DFT results

barium carbonate (R3m), -1% biaxial strain parallel to (0001) | OFR2 | theoretical band-gap energy: 4.58 eV
Ta4Cu (Fmmm) | hybrid DFT (HSE06) | theoretical band-gap energy: 0.00 eV
AlAs3In5Sb3 (P3m1) | r2SCANh | theoretical band-gap energy: 0.23 eV
Co2NiGe2 (cobalt nickel germanide) (R3m), under uniaxial strain of -1.6% in the [11-20] direction | hybrid DFT (HSE06) | theoretical band-gap energy: 0.00 eV